At the hybrid DFT (HSE06) level, Li on Mg's site in MgZnO2 (space group Pmc21) (an ordered alloy) shows a shortest Li–O bond length, q = +1 of 1.85 angstrom, a Δr(Li) from the lattice site, q = +1 of 0.33 angstrom, a shortest Li–O bond length, q = 0 of 1.89 angstrom, a Δr(Li) from the lattice site, q = 0 of 0.26 angstrom, a shortest Li–O bond length, q = -1 of 1.97 angstrom and a Δr(Li) from the lattice site, q = -1 of 0.02 angstrom.